Calculated properties

We ran r2SCAN+rVV10 on the etch step (*C)2(*CH)CH + HF(g) + HF(g) → (*C)2(*CH)CF + HF(g) + H2(g) (HF replacing H, with a second HF as the proton's relay) on diamond(100)(2×1) with a single H on every dimer atom (1.01 nm² cell) and found that its newly formed C–F bond distance in the product state is 1.40 Å.